Zr3Al in Pmmn, no. 59 was studied in optB86b-vdW, where its calculated band-gap energy equals 0.00 eV. Measurements on Zr3Al (Pm-3m) find a band gap of 0 eV (a metal, no gap).

Within HISS, HfVSi2O7 in C2, no. 5 (at 4.5 GPa) is found to have a calculated band-gap energy of 4.33 eV.

AlN in R3m, no. 160 (at 7.5 GPa) was studied in r2SCAN meta-GGA, where its calculated band-gap energy equals 4.51 eV. As measured, AlN (2H, P63mc) at ambient pressure has a band gap of 6.2 eV (direct).

Ca2MgTe3 in P-3m1 was studied in HSE06 hybrid DFT, where its calculated band-gap energy equals 2.45 eV.

Within HISS, Ba4Pd3PtTe4 in C2, no. 5 is found to have a calculated band-gap energy of 1.10 eV.

Within rSCAN, BaZrP2O8 in P-3m1 is found to have a calculated band-gap energy of 4.62 eV.

Ga3Al3TeSe2S3 in P31m, no. 157 (-1% biaxial strain in the (0001) plane) was studied in HSE06+D3(BJ), where its calculated band-gap energy equals 1.82 eV.

Cs2CaCl2I2 in I4/mmm, no. 139 (+3% uniaxial strain along [100]) was studied in HSE06 hybrid DFT, where its calculated band-gap energy equals 5.33 eV.

SbSeO in I4/mmm, no. 139 was studied in M06-SX, where its calculated band-gap energy equals 0.71 eV.

Within HSE03+SOC, V5Ru in Cmmm, no. 65 is found to have a calculated band-gap energy of 0.00 eV.

Ta2CoP in Amm2, no. 38 was studied in HISS, where its calculated band-gap energy equals 0.00 eV.

Within vdW-DF-cx, Zr6CN5 in P-31m, no. 162 (on the lattice of Nb6CN5) is found to have a calculated band-gap energy of 0.00 eV.

Within HSE06 hybrid DFT, chalcopyrite CuAlTe2 (-0.8% biaxial strain in the (001) plane) is found to have a calculated band-gap energy of 2.27 eV. Experimentally, unstrained CuAlTe2 (chalcopyrite, I-42d) has a band gap of 2.06 eV (300 K).

Within HSE06 hybrid DFT, chalcopyrite AgInSe2 in I-42d, no. 122 (-4.5% uniaxial strain along [110], other dimensions held) is found to have a calculated band-gap energy of 1.01 eV. As measured, unstrained AgInSe2 (chalcopyrite, I-42d) has a band gap of 1.24 eV (300 K).

ilmenite-type LiNbO3 in R-3, no. 148 (+3% shear strain between [1-100] and [11-20]) was studied in HISS, where its calculated band-gap energy equals 6.35 eV. When unstrained LiNbO3 (R3c) is measured, the band gap is 4.0 eV (approximate value).

Zn2SnSe2S2 in C2, no. 5 was studied in GW (G₀W₀@HSE06), where its calculated band-gap energy equals 2.89 eV.

orthorhombic BaSi2 was studied in DFT-LDA, where its calculated band-gap energy equals 0.75 eV. As measured, it has a band gap of 1.3 eV (orthorhombic BaSi2 type, 300 K, indirect).

Within mBJ, Mg2ZnN2 in I4/mmm, no. 139 (-3.6% biaxial strain in the (100) plane, other dimensions held) is found to have a calculated band-gap energy of 0.91 eV.

Within HSE06 hybrid DFT, ScInS2 in P63/mmc is found to have a calculated band-gap energy of 0.94 eV.

Within HSE12s+SOC, CaYSe2 in R-3m, no. 166 is found to have a calculated band-gap energy of 0.00 eV.

Zr3S2Se4 in P-3m1, no. 164 was studied in DD-r2SCANH, where its calculated band-gap energy equals 1.08 eV.

CsNaS in P4/nmm was studied in DFT-LDA, where its calculated band-gap energy equals 2.46 eV.

ordered Ga0.25Al1.75NP in R3m, no. 160 was studied in HSE06 hybrid DFT, where its calculated band-gap energy equals 0.25 eV.

Within CAM-B3LYP, MgTl2SiSe4 in I-42m, no. 121 (+2% biaxial strain in the (001) plane) is found to have a calculated band-gap energy of 3.52 eV.

WAgGa2 in P4/mmm, no. 123 was studied in DFT (PBEsol), where its calculated band-gap energy equals 0.00 eV.

Zr5Ru in Cmmm, no. 65 (on the lattice of Nb5Ru) was studied in HISS, where its calculated band-gap energy equals 0.00 eV.

TiSnTe6 in Pm, no. 6 was studied in rev-vdW-DF2, where its calculated band-gap energy equals 0.00 eV.

ordered Mg0.5Cd0.5Y in P4mm, no. 99 was studied in HSE06 hybrid DFT, where its calculated band-gap energy equals 0.00 eV.

NaLiRaSnSe4 in I-4 was studied in DD-PBE0, where its calculated band-gap energy equals 3.22 eV.

Within DFT (PBEsol), InAl3As4 in Amm2 is found to have a calculated band-gap energy of 1.12 eV.

Within HSE06 hybrid DFT, ZrTi2CuGa2 in I4/mmm is found to have a calculated band-gap energy of 0.00 eV.

Within HSE06 hybrid DFT, ordered Mg0.5Cd0.25Zn0.25Se in Pmm2, no. 25 is found to have a calculated band-gap energy of 2.62 eV.